{"formula": "the product complex of the gas-phase reaction HfCpCl3 + SiH(OSiH3)3 → Hf(Si(OSiH3)3)Cl3 + CpH", "case": "singlet; second reactant: a molecular model of a hydride; surface modeled: silica", "xc": "ωB97X-D3(BJ)", "distance between the H and C atoms that become bonded in the reaction [angstrom]": 1.10, "bond order (Mayer) of the H–C bond formed on going from reactants to products": 0.91}
{"formula": "gas-phase reaction HN(CH3)2 + Si(CH3)(OSiH3)3 → CH4 + Si(OSiH3)3(N(CH3)2)", "case": "second reactant: a molecular model of a methyl; surface modeled: a low-k organosilicate", "xc": "ωB97X-D3(BJ)", "r_H–C (new bond in product 1) [angstrom]": 1.10, "Mayer bond index for the H-C bond formed in the first product": 1.00, "length of the new silicon–nitrogen bond in the second reaction product [angstrom]": 1.69, "Mayer bond order (MBO) of the newly formed Si–N bond in the second product": 1.21, "net charge on the second product's reaction-site silicon from Hirshfeld population analysis [e]": 0.57}
{"formula": "product complex of the gas-phase silylation Ru(MeCp)2 + SiH4 → Ru(MeCp)(SiH3) + MeCpH", "case": "singlet; MeCpH: 1-methylcyclopentadiene", "xc": "ωB97X-D3(BJ)", "distance between the H and C atoms that become bonded in the reaction [angstrom]": 1.10, "bond order (Mayer) of the H–C bond formed on going from reactants to products": 0.94}
{"formula": "transition state of the gas-phase reaction HfCp2Cl2 + Si(OH)2(OSiH3)2 → Hf(OSi(OH)(OSiH3)2)CpCl2 + CpH", "case": "singlet path; second reactant: a molecular model of a geminal silanol; surface modeled: silica", "xc": "ωB97X-D3(BJ)", "bond-forming H···C distance [angstrom]": 1.37, "H–C Mayer bond order (forming bond)": 0.51}
{"formula": "transition state of the gas-phase silylation ScCp3 + SiH4 → Sc(SiH3)Cp2 + CpH", "case": "singlet reaction channel", "xc": "ωB97X-D3(BJ)", "bond-forming H···C distance [angstrom]": 1.44, "H–C Mayer bond order (forming bond)": 0.40}
{"formula": "transition state of the gas-phase reaction Al(CH3CH(CH3)O)(CH3)2 + HOSiH2OSiH2OH → Al(OSiH2OSiH2OH)(CH3CH(CH3)O)(CH3) + CH4", "case": "singlet path; second reactant: a molecular model of a pair of neighbouring silanols; surface modeled: silica", "xc": "ωB97X-D3(BJ)", "bond-forming H···C distance [angstrom]": 1.50, "H–C Mayer bond order (forming bond)": 0.37}
{"formula": "the transition state of the gas-phase protolysis CoCp2 + HCl → CoCpCl + CpH", "case": "doublet path", "xc": "ωB97X-D3(BJ)", "bond-forming H···C distance [angstrom]": 1.12, "H–C Mayer bond order (forming bond)": 0.82}
{"formula": "intermediate of the gas-phase protolysis CoCp2 + HI → CoCpI + CpH", "case": "doublet, whose only reacting bonds are the old Co-C and the new H-C", "xc": "ωB97X-D3(BJ)", "distance between the H and C atoms that become bonded in the reaction [angstrom]": 1.16, "bond order (Mayer) of the H–C bond formed on going from reactants to products": 0.71}
{"formula": "product-complex minimum on the gas-phase potential energy surface for the protolysis Co(CH₂CHCH₂)(CO)₃ + CH₃OH → Co(CH₃O)(CO)₃ + CH₃CHCH₂", "case": "2S+1 = 1", "xc": "ωB97X-D3(BJ)", "distance between the H and C atoms that become bonded in the reaction [angstrom]": 1.10, "bond order (Mayer) of the H–C bond formed on going from reactants to products": 0.96}
{"formula": "transition state of the gas-phase reaction Hf(CH3)2Cp2 + SiH(OSiH3)3 → Hf(Si(OSiH3)3)(CH3)2Cp + CpH", "case": "singlet path; second reactant: a molecular model of a hydride; surface modeled: silica", "xc": "ωB97X-D3(BJ)", "bond-forming H···C distance [angstrom]": 1.17, "H–C Mayer bond order (forming bond)": 0.73}
{"formula": "the reactant complex of the gas-phase protolysis Al(CH3)3 + N2H4 → Al(NH2NH)(CH3)2 + CH4", "case": "singlet", "xc": "ωB97X-D3(BJ)", "distance between the H and C atoms that become bonded in the reaction [angstrom]": 2.54, "bond order (Mayer) of the H–C bond formed on going from reactants to products": 0.03}
{"formula": "gas-phase reaction CoCp(CO)2 + Si(OH)(NH2)3 → Co(OSi(NH2)3)(CO)2 + CpH", "case": "second reactant: a molecular model of a silanol on nitride; surface modeled: silicon nitride", "xc": "ωB97X-D3(BJ)", "length of the new hydrogen–carbon bond in the second reaction product [angstrom]": 1.11, "Mayer bond order (MBO) of the newly formed H–C bond in the second product": 0.92}
{"formula": "product complex of the gas-phase protolysis RuCp2 + CH3OH → Ru(CH3O)Cp + CpH", "case": "2S+1 = 1", "xc": "ωB97X-D3(BJ)", "distance between the H and C atoms that become bonded in the reaction [angstrom]": 1.10, "bond order (Mayer) of the H–C bond formed on going from reactants to products": 0.93}
{"formula": "transition state of the gas-phase reaction CoCp(CO)2 + Si(OH)(NH2)3 → Co(OSi(NH2)3)(CO)2 + CpH", "case": "singlet path; second reactant: a molecular model of a silanol on nitride; surface modeled: silicon nitride", "xc": "ωB97X-D3(BJ)", "remark": "another of the model's groups binds in the highest saddle, which may lie too low", "bond-forming H···C distance [angstrom]": 1.42, "H–C Mayer bond order (forming bond)": 0.48}
{"formula": "transition state of the gas-phase reaction HfCp2Cl2 + SiH3OH → Hf(OSiH3)CpCl2 + CpH", "case": "singlet path; second reactant: a molecular model of a lone silanol, in its smallest model; surface modeled: silica", "xc": "ωB97X-D3(BJ)", "bond-forming H···C distance [angstrom]": 1.36, "H–C Mayer bond order (forming bond)": 0.52}
{"formula": "gas-phase complex formed between WO₂Cl₂ and HCHO prior to the addition step that gives W(HCOO)(OH)Cl₂", "case": "2S+1 = 1", "xc": "ωB97X-D3(BJ)", "interatomic distance R(H-C) for the bond cleaved during the reaction [angstrom]": 1.11, "Mayer bond order of the reaction's scissile H–C bond": 0.93, "distance between the H and O atoms that become bonded in the reaction [angstrom]": 2.40, "bond order (Mayer) of the H–O bond formed on going from reactants to products": 0.00, "distance between the C and O atoms that become bonded in the reaction [angstrom]": 4.97, "bond order (Mayer) of the C–O bond formed on going from reactants to products": 0.00}
{"formula": "transition state of the gas-phase protolysis Ir(MeCp)(cod) + HCOOH → Ir(HCOO)(cod) + MeCpH", "case": "singlet path; MeCpH: 1-methylcyclopentadiene, cod: 1,5-cyclooctadiene", "xc": "ωB97X-D3(BJ)", "bond-forming H···C distance [angstrom]": 1.40, "H–C Mayer bond order (forming bond)": 0.45}
{"formula": "gas-phase reaction HF + Si(CH3)(OSiH3)3 → CH4 + SiF(OSiH3)3", "case": "second reactant: a molecular model of a methyl; surface modeled: a low-k organosilicate", "xc": "ωB97X-D3(BJ)", "r_H–C (new bond in product 1) [angstrom]": 1.10, "Mayer bond index for the H-C bond formed in the first product": 1.00, "length of the new silicon–fluorine bond in the second reaction product [angstrom]": 1.58, "Mayer bond order (MBO) of the newly formed Si–F bond in the second product": 1.22, "net charge on the second product's reaction-site silicon from Hirshfeld population analysis [e]": 0.63}
{"formula": "transition state of the gas-phase reaction Hf(CH3)2Cp2 + SiH3OH → Hf(OSiH3)(CH3)2Cp + CpH", "case": "singlet path; second reactant: a molecular model of a lone silanol, in its smallest model; surface modeled: silica", "xc": "ωB97X-D3(BJ)", "bond-forming H···C distance [angstrom]": 1.38, "H–C Mayer bond order (forming bond)": 0.50}
{"formula": "TS of the protolysis Zn(C₂H₅)₂(g) + HI(g) → Zn(C₂H₅)I(g) + C₂H₆(g)", "case": "singlet reaction channel", "xc": "ωB97X-D3(BJ)", "bond-forming H···C distance [angstrom]": 1.67, "H–C Mayer bond order (forming bond)": 0.17}
{"formula": "gas-phase reaction Hf(CH3O)3Cp + HOSiH2OSiH2OH → Hf(OSiH2OSiH2OH)(CH3O)3 + CpH", "case": "second reactant: a molecular model of a pair of neighbouring silanols; surface modeled: silica", "xc": "ωB97X-D3(BJ)", "length of the new hydrogen–carbon bond in the second reaction product [angstrom]": 1.11, "Mayer bond order (MBO) of the newly formed H–C bond in the second product": 0.92}
{"formula": "transition state of the gas-phase reaction Hf(MeCp)2(CH3)2 + cyclo[NHSiH2NHSiH2] → Hf(cyclo[NSiH2NHSiH2])(MeCp)(CH3)2 + MeCpH", "case": "singlet path; second reactant: a molecular model of a silazane ring of two Si; surface modeled: silicon nitride; MeCpH: 1-methylcyclopentadiene", "xc": "ωB97X-D3(BJ)", "bond-forming H···C distance [angstrom]": 1.34, "H–C Mayer bond order (forming bond)": 0.56}
{"formula": "transition state of the gas-phase protolysis RhCp(CO)2 + HI → RhI(CO)2 + CpH", "case": "singlet reaction channel", "xc": "ωB97X-D3(BJ)", "bond-forming H···C distance [angstrom]": 1.34, "H–C Mayer bond order (forming bond)": 0.47}
{"formula": "the transition state of the gas-phase protolysis Rh(MeCp)(chd) + HCl → Rh(chd)Cl + MeCpH", "case": "singlet path; MeCpH: 1-methylcyclopentadiene, chd: 1,3-cyclohexadiene", "xc": "ωB97X-D3(BJ)", "bond-forming H···C distance [angstrom]": 1.21, "H–C Mayer bond order (forming bond)": 0.65}
{"formula": "transition state of the gas-phase protolysis WH2Cp2 + HCl → WH2CpCl + CpH", "case": "singlet reaction channel", "xc": "ωB97X-D3(BJ)", "bond-forming H···C distance [angstrom]": 1.13, "H–C Mayer bond order (forming bond)": 0.82}
{"formula": "transition state of the gas-phase protolysis NiCp2 + HCOOH → Ni(HCOO)Cp + CpH", "case": "via the spin-triplet route", "xc": "ωB97X-D3(BJ)", "bond-forming H···C distance [angstrom]": 1.38, "H–C Mayer bond order (forming bond)": 0.48}
{"formula": "transition state of the gas-phase protolysis IrCp(CO)2 + CH3OH → Ir(CH3O)(CO)2 + CpH", "case": "singlet reaction channel", "xc": "ωB97X-D3(BJ)", "bond-forming H···C distance [angstrom]": 1.26, "H–C Mayer bond order (forming bond)": 0.62}
{"formula": "the product complex of the gas-phase protolysis Ru(C2H5)Cp(CO)2 + N2H4 → Ru(NH2NH)(C2H5)(CO)2 + CpH", "case": "singlet", "xc": "ωB97X-D3(BJ)", "distance between the H and C atoms that become bonded in the reaction [angstrom]": 1.10, "bond order (Mayer) of the H–C bond formed on going from reactants to products": 0.90}
{"formula": "transition state of the gas-phase reaction Hf(CH3O)3Cp + SiF(OH)(OSiH3)2 → Hf(OSiF(OSiH3)2)(CH3O)3 + CpH", "case": "singlet path; second reactant: a molecular model of a silanol beside a fluoride; surface modeled: silica", "xc": "ωB97X-D3(BJ)", "bond-forming H···C distance [angstrom]": 1.40, "H–C Mayer bond order (forming bond)": 0.48}
{"formula": "product complex of the gas-phase protolysis Pt(MeCp)(CH3)3 + CH3OH → Pt(CH3O)(CH3)3 + MeCpH", "case": "singlet; MeCpH: 1-methylcyclopentadiene", "xc": "ωB97X-D3(BJ)", "distance between the H and C atoms that become bonded in the reaction [angstrom]": 1.10, "bond order (Mayer) of the H–C bond formed on going from reactants to products": 0.92}
{"formula": "product-side complex on the gas-phase silylation pathway from Ni(CH₂CHCH₂)₂ + SiH₄ to Ni(CH₂CHCH₂)(SiH₃) + CH₃CHCH₂", "case": "2S+1 = 1", "xc": "ωB97X-D3(BJ)", "distance between the H and C atoms that become bonded in the reaction [angstrom]": 1.10, "bond order (Mayer) of the H–C bond formed on going from reactants to products": 0.96}
{"formula": "transition state of the gas-phase reaction Hf(N(CH3)2)3Cp + Si(NH2)4 → Hf(NHSi(NH2)3)(N(CH3)2)3 + CpH", "case": "singlet path; second reactant: a molecular model of an amino group; surface modeled: silicon nitride", "xc": "ωB97X-D3(BJ)", "remark": "another of the model's groups binds in the highest saddle, which may lie too low", "bond-forming H···C distance [angstrom]": 1.36, "H–C Mayer bond order (forming bond)": 0.55}